DFT results

r²SCAN run on baddeleyite-type HfO2, N(O) center, on the O site with 3 Hf neighbours at a mean 2.08 Å, net spin 1 μB at charge +2 and 0 μB at charge +1, in a metastable form at charge +2 (remark: one charge is never the lowest (negative U); the host also self-traps holes; from an extrapolated curve; such barriers missed their lab check, and real ones can be far lower) finished: classical barrier to hole trapping by the defect in charge state +1, from configuration-coordinate curves = 0.02 eV, non-radiative hole-capture barrier by Marcus theory, starting from charge state +1 = 0.02 eV
PBEsol run on [1-100]-tilt (33-68) symmetric grain boundary in hexagonal close-packed ruthenium (remark: not checked against measurements) finished: work of separation per unit area = 5.28 J m-2
transition-state theory on rev-vdW-DF2//r2SCAN+rVV10 run on non-crystalline SiO2 with 4.1 surface OH groups per square nanometer, reaction O-[C3H9Si]* + ZnEt2 → O-ZnEt* + [C3H9Si]Et (ZnEt2 = diethylzinc) at a full inhibitor layer of (dimethylamino)trimethylsilane (bound by SiMe3(NMe2) + H* → SiC3H9* + C2H7N; 2.8 per nm²), less one molecule per cell,, 1.45 nm² cell, gas at 10 Pa (remark: not checked against measurements; one patch of a glass that a learned potential made; the slab has a lower form; with estimated vibrations) finished: log10(net TOF / s⁻¹) at 150 °C, without competing reactions = -21.9, log10(net TOF / s⁻¹) at 250 °C, without competing reactions = -17.9, log10(net TOF / s⁻¹) at 350 °C, without competing reactions = -15.1
r2SCAN-D4//ωB97X-D3(BJ) run on the gas-phase oxidative addition Ru(CO)4 + HI → RuHI(CO)4 (remark: the same calculation in ωB97M-V missed its lab check on transition metals' reaction enthalpies) finished: ΔHr(T = 298 K) = -168.6 kJ mol⁻¹
rev-vdW-DF2 run on the reaction CHC* → CH* + C* on Ni-terminated δ-Ni2Si(100) (axes b < a < c) (remark: this method missed its lab check) finished: Ea from the adsorbed reactant = 1.84 eV
LAK on r2SCAN geometries run on a-In–Ga–Zn–O with cation ratio In:Ga:Zn = 2:1:2, Ga atom (neighbours O at 1.86, 1.87 and 1.87 Å; nearest metal In at 3.04 Å; 1.59 Å from the defect) with the most spin in its sphere at an O vacancy (charge +1; the missing O was bonded to 2 Ga and 1 Zn; nearest metals Ga at 1.6 Å, Zn at 2.2 Å, Ga at 2.7 Å, Zn at 2.9 Å and Ga at 3.4 Å) (remark: not checked against measurements; a learned potential made the glass; the isotropic part lacks core polarization; this form is never the stable one in HSE06) finished: isotropic average Tr(A)/3 of the ⁶⁹Ga hyperfine tensor = 2453 MHz, smallest-magnitude ⁶⁹Ga A-tensor principal value = 2374 MHz, intermediate-magnitude principal value of the ⁶⁹Ga hyperfine tensor = 2375 MHz, largest-magnitude principal value of the ⁶⁹Ga hyperfine tensor = 2611 MHz
RPBE//r2SCAN+rVV10 run on bulk solid MgF2 [P42/mnm], etch reaction MgF2(s) + 2 H2(g) → MgH2(g) + 2 HF(g) (remark: only r2SCAN+rVV10 has a lab check's verdict) finished: overall reaction energy per atom removed = 6.28 eV
PBEsol on HSE06 geometries run on zinc oxide ZnO, O(i) center, charge +1, spin 1/2, about C1 symmetry, nucleus: Zn with 4 O at 1.97 to 1.98 Å, 2.92 Å from the atom with the most spin finished: eQV_zz/h (⁶⁷Zn) = -2.02 MHz, net spin within the atom's Voronoi cell = 0.002 electrons
rev-vdW-DF2 run on antiparallel bilayer of GaSe-type AlTe on InSe in AbbA AccA stacking, sites lettered from the bottom, anions in capitals, strained to a common lattice (remark: not checked against measurements; sensitive to the choice of valence shells) finished: energy relative to AbbA BaaB stacking = 83.17 meV per unit cell, d_int (distance between the layers' facing atomic planes) = 3.970 angstrom
r2SCAN + T-matrix and Boltzmann transport run on rutile SnO2 [P42/mnm], N on O's site, neutral, 1 unpaired electron, averaged over directions (remark: this method missed its lab check; leaves out scattering by the defect's spin or reorientation) finished: lattice thermal conductivity at room temperature for a defect concentration of 1 × 10¹⁷ cm⁻³ = 47.1 W m⁻¹ K⁻¹, lattice thermal conductivity κL (300 K, 1e18 defects/cm³) = 47.1 W m⁻¹ K⁻¹, κph (T = 300 K, n_def = 1 × 10¹⁹ cm⁻³) = 47.0 W m⁻¹ K⁻¹, 300 K lattice thermal conductivity at a defect density of 1E20 cm-3 = 45.6 W m⁻¹ K⁻¹, κL at room temperature with 1 × 10²¹ defects/cm³ = 36.9 W m⁻¹ K⁻¹
binary-encounter-Bethe (BEB) theory on Hartree-Fock orbitals with an ωB97M-V threshold run on gaseous TaF5(AsH3), name: (arsine)pentafluorotantalum (remark: not checked against measurements; Hartree-Fock's electronic state may differ from DFT's) finished: maximum of the total ionization cross section σ_ion(E) for electron collisions = 11.7 Å², electron kinetic energy at the ionisation cross-section peak (E_peak) = 104 eV
CCSD(T) with measured sublimation enthalpies and rev-vdW-DF2's formation energy of the solid run on the reaction Ti(N(CH3)2)2Cl2(g) + Si2Cl6(g) + 3 H2(g) → TiSi2(s) + 2 CH3NCH2(g) + 8 HCl(g) finished: reaction enthalpy at 298 K = 7.98 eV
ωB97M-V/C-PCM//B3LYP-D4 run on aqueous-phase scission of the tin–oxygen bond in Sn(OH)3-OSn(OH)3 (a molecular model for SnO2) by HF, 4 further explicit waters, etchant at 1 mol/L, a path on which the metal first binds the new group (remark: this method missed its lab check; the change with temperature is unreliable; the metal has fewer neighbors than in many solids, so may react far more easily than its film; the metal may hold too few waters; ωB97M-V's barriers on metals are below measured ones; forms with a further bridge, which can be much lower, were left out) finished: common logarithm of the transition-state theory (TST) rate per bond per second in 1 molar etchant at 80 °C = 3.5
r2SCAN + T-matrix and Boltzmann transport run on zinc-blende GaAs [F-43m], interstitial O, neutral, 1e20 defects/cm³ (remark: this method missed its lab check; rough, as an atom is too loosely held to be harmonic; its structure depends on the supercell's size) finished: κ_lat at room temperature with defect-induced IFC changes alone (defect mass set to zero) = 27.9 W m⁻¹ K⁻¹
RPBE run on interstitial O at the Σ3 (111)[1-10] symmetric tilt grain boundary in bcc Mo, one O atom per 0.17 nm² of boundary, pulled along its normal at 0 K with the lateral lattice held, 30-site bicrystal 4.5 Å across at its narrowest with boundaries 14 Å apart (remark: not checked against measurements) finished: change in ideal tensile strength relative to the clean grain boundary = -48.5 %
r²SCAN run on a regular O atom near the interface of amorphous SiO2 on amorphous InGaZnO4 (model 2), 5.7 Å into the amorphous SiO2 from interface 1, total charge +1, reaction: O-H → H on another O, sought towards the channel's middle (remark: one path at one site in one model; may include a change elsewhere in the stack; not checked against measurements) finished: Ea (forward) = 1.03 eV, reverse barrier = 1.18 eV, reaction energy = -0.15 eV
r²SCAN run on Mg-doped wurtzite ZnO with Mg on 33.3% of cation sites, stress-free, one quasi-random Zn32Mg16O48 cell, uniform polarization reversal through the layered hexagonal structure finished: spontaneous polarization Ps (half the switched charge along c) = 82.2 μC/cm2
r²SCAN run on monoclinic P21/c ZrO2 co-doped with Y (6.25%) and Nb (6.25%) on the cation sublattice, stress-free, one quasi-random Zr28Y2Nb2O64 cell (remark: not checked against measurements) finished: one third of the trace of the optical dielectric tensor = 4.89
PBEsol run on structurally amorphous Ti54Si36N10, melt-quenched (remark: a learned potential made the glass) finished: Fermi-level density of states = 0.66 states/(eV atom)
r2SCAN+rVV10 run on unsupported 8-cation-layer (011) slab cleaved from ferroelectric o-ZrO2 (Pca21), polar axis c, with 1 NH3 taken up on each face per 38 Å² cell (remark: the same calculation in HSE06 missed its lab check; it may have no barrier to the lower form; sensitive to the arrangement of H; only metastable; the k-mesh can miss a band edge) finished: ionization energy from the bulk VBM at the positive polar surface = 5.58 eV, ionisation potential from the bulk valence band maximum at the negatively polarised face = 7.52 eV
rev-vdW-DF2 run on diffusion of the Co vacancy in bulk B20 CoSi (remark: the same calculation in r2SCAN missed its lab check; the saddle's electronic state is unsure) finished: migration barrier Em = 3.07 eV
r2SCAN on HSE06 geometries run on Si2N2O [Cmc21], vacancy of N next to interstitial H, charge +1, spin 1/2, about C1 symmetry, nucleus: Si with 1 O at 1.60 Å and 2 N at 1.69 to 1.71 Å, with the most spin (remark: this charge is never the stable one) finished: net spin within the atom's Voronoi cell = 0.258 electrons
RPBE//rev-vdW-DF2 run on the reaction CH2CO* → CHCO* + H* on Co(0001) (remark: not checked against measurements) finished: ΔrE for separately adsorbed species = -0.46 eV
LAK on r2SCAN geometries run on amorphous ternary oxide containing indium and zinc in a mole ratio of 1 to 3, Zn atom (bonded to 5 O; 3.75 Å from the defect) at an O vacancy holding one H (charge -1; as H on metal; the missing O was bonded to 1 In and 3 Zn; nearest metals In at 1.4 Å, Zn at 1.8 Å, Zn at 2.1 Å, Zn at 2.7 Å and Zn at 3.3 Å) (remark: such values missed their lab check; a learned potential made the glass; it may ionize in a larger cell; metals trap two of the electrons, and in HSE06 such forms are almost never as stable as charge +1) finished: nuclear quadrupole coupling constant C_Q of ⁶⁷Zn = -12.3 MHz
r²SCAN run on titanium tantalum nitride TiTaN2 [#141], Ni(N) center, an ordered alloy (remark: not checked against measurements) finished: E_sol(Ni) vs. bulk Ni and N2 = 4.48 eV
HSE06 ΔSCF on r2SCAN geometries run on diamond (C), V(C)–N(C), charge +1, atom: N with 3 C at 1.48 Å, part of the defect (remark: such values missed their lab check) finished: N 1s binding energy minus that of nitrogen substituting for carbon in charge state +1 = -3.31 eV
r2SCAN on r2SCAN+rVV10 geometries run on bare Rh(111), O atom (bonded to H, and to 3 Rh of the surface) of intact adsorbed OH, coverage 1.01 per nm² finished: atoms-in-molecules (AIM) charge on O in the ground state = -1.15 e, Bader charge on core-ionised O, counting the hole's positive charge = -1.01 e, Bader electron gain ΔN of the adsorbate in response to core ionization (overestimates the transferred charge) = 0.53
TASK on r2SCAN geometries run on InP (F-43m) with S on 3.12% of the P sites (6.1×10²⁰ cm⁻³), periodic array of neutral dopants, at the undoped r2SCAN+rVV10 lattice, no spin-orbit coupling (remark: not checked against measurements) finished: number of free electrons per dopant atom = 1
RPBE//rev-vdW-DF2 run on titanium silicide Ti5Si3 [#193], (10-11) face, outer planes as cut: Ti/Si/Ti2/Si at depths of 0.0/0.1/0.7/1.2 Å (remark: not checked against measurements) finished: electron work function = 3.5 eV [experimental value: Ti5Si3 (P63/mcm): work function 3.71 eV]
PBEsol run on tetragonal (P42/nmc) Hf0.5Zr0.5O2 with Al on 6.25% of the cation sites and compensating vacancies on 1.56% of the O sites, clamped to the polar phase's (111) plane at +3% biaxial strain, in its own lowest orientation, one quasi-random Hf15Zr15Al2O63 cell (remark: the same calculation in r2SCAN+rVV10 missed its lab check; the tetragonal cell is distorted, and is tetragonal only on average) finished: εr^S (static, mean) = 37.8, static κ normal to the film at fixed strain, fourfold axis about 55° off the film normal = 29.2, lowest principal low-frequency permittivity at constant strain, electronic plus ionic = 19.6, intermediate principal low-frequency dielectric constant at constant strain, ionic plus electronic = 34.7, largest principal static dielectric constant at fixed strain = 59.2
rev-vdW-DF2 run on AlClF2 on Al-terminated RuAl(100) (remark: this method missed its lab check) finished: adsorption energy (negative values indicate binding) = -2.78 eV, formation energy (reference phases: Al(s), HCl(g), HF(g), H2(g)) = -6.27 eV
HSE06 ΔSCF on r2SCAN geometries run on a-In–Ga–Zn–O with cation ratio In:Ga:Zn = 4:1:1, O atom (of a hydroxyl; neighbours In at 2.07 Å (which has 5 O), In at 2.16 Å (6 O); H at 0.999 Å; 1.0 Å from the defect) at interstitial H (charge +1; as a hydroxyl; nearest metals In at 2.7 Å, In at 2.8 Å, In at 2.9 Å, In at 3.0 Å and In at 3.1 Å) (remark: a learned potential made the glass; includes a lasting rearrangement of the glass; without the cell's charged background, about 0.2 eV higher per unit of positive charge) finished: O 1s core-level binding energy shift relative to the O average in the defect-free film = 1.42 eV